First-principles data

DFT (r2SCAN) run on AgCaSb in Pnma, no. 62 finished: pressure derivative of the band gap = -26.2 meV/GPa, computed ∂Eg/∂(ln V) = 1.46 eV, computed change in the smallest direct energy gap per unit volumetric strain = -0.91 eV, bulk modulus B = 56.0 GPa